NiAuIn4 (P4/mmm), (101) surface, slab: large | learned potential, on a structure that it relaxed and DFT didn't | adsorption energy of H by a learned potential, on a structure that it relaxed and DFT didn't: -0.088 eV | adsorption energy of CO by a learned potential, on a structure that it relaxed and DFT didn't: -0.96 eV | adsorption energy of H less that of CO by a learned potential, on a structure that it relaxed and DFT didn't: 0.87 eV
(20-1) monoclinic Sr2Pt2Al surface (C2/c) | learned potential, on a structure that it relaxed and DFT didn't | adsorption energy of H by a learned potential, on a structure that it relaxed and DFT didn't: -0.93 eV
(101) tetragonal MnNi4Zn3 surface (I4/mmm), slab: large | learned potential, on a structure that it relaxed and DFT didn't | adsorption energy of H by a learned potential, on a structure that it relaxed and DFT didn't: -0.655 eV | adsorption energy of CO by a learned potential, on a structure that it relaxed and DFT didn't: -1.37 eV | adsorption energy of H less that of CO by a learned potential, on a structure that it relaxed and DFT didn't: 0.72 eV
(001) tetragonal zirconium silicon selenide surface (P4/nmm) | learned potential, on a structure that it relaxed and DFT didn't | adsorption energy of H by a learned potential, on a structure that it relaxed and DFT didn't: 0.83 eV
(210) TiNiSi-type MnNiSi surface, slab: large | learned potential, on a structure that it relaxed and DFT didn't | adsorption energy of H by a learned potential, on a structure that it relaxed and DFT didn't: -0.65 eV | adsorption energy of CH3 by a learned potential, on a structure that it relaxed and DFT didn't: 0.31 eV | adsorption energy of H less that of CH3 by a learned potential, on a structure that it relaxed and DFT didn't: -0.96 eV
SrNi10Sb6 (Pnma), (100) surface, slab: large | learned potential, on a structure that it relaxed and DFT didn't | adsorption energy of H by a learned potential, on a structure that it relaxed and DFT didn't: -0.362 eV